DFT results

According to WC, ZnIr$_{2}$Sr (#166) has an electronic DOS in a window of about ±0.2 eV centered on the Fermi energy of 0.849 states/eV per atom and an average v$_{F}$ of 2.460 10⁵ m/s.
According to DFT (LDA), ordered HgSe$_{0.5}$Te$_{0.5}$ (#156) has a cell volume per atom of 30.9 Å³ per atom.
According to DFT (LDA), NbIr (Cmmm) has an electronic DOS in a window of about ±0.2 eV centered on the Fermi energy of 0.785 states/eV per atom and an average v$_{F}$ of 4.428 10⁵ m/s.
At the optPBE-vdW level, Cu$_{2}$SrSe$_{2}$ (#139) (remark: without LO-TO splitting) shows an ω$_{max}$(Γ) of 174 cm-1.
At the DFT-r2SCAN level, LaCa$_{2}$Si$_{6}$ (#191) (remark: doubtful) shows an electronic DOS in a window of about ±0.2 eV centered on the Fermi energy of 0.582 states/eV per atom.
According to DFT-r2SCAN, Y$_{4}$Ba$_{3}$O$_{9}$ (#146) (remark: doubtful) has a formation energy per atom of -3.47 eV atom⁻¹.
At the optPBE-vdW level, AuPdCa (#74) shows an electronic DOS in a window of about ±0.2 eV centered on the Fermi energy of 0.320 states/eV per atom.
At the DFT-r2SCAN level, Na$_{6}$H$_{4}$IBr (#12) shows a static dielectric constant ε$_{0}$ of 12.3.